DFT results

Calculations on the reaction O-AlEt2* + N2O → O-AlEt(OEt)* + N2 (oxidant's insertion; following O-H* + AlEt3 → O-AlEt2* + C2H6; the grafted Al is bonded to one O and one OH of the surface) on hydroxylated α-cristobalite SiO₂(101) (single silanols, 4.9 OH/nm²) (cell area 1.63 nm²) with HSE06-D3(BJ)//r2SCAN+rVV10 (remark: not checked against measurements) yield a reactant adsorption energy (negative if bound) of -0.25 eV, a ΔE_rxn (separated reactants → separated products) of -3.91 eV, an overall reaction energy at the most favourable site found (isolated reactants → isolated products) of -4.01 eV, a relative energy of the adsorbed product state before desorption (separated reactants = 0) of -4.06 eV and a desorption energy of the gas-phase product of 0.15 eV.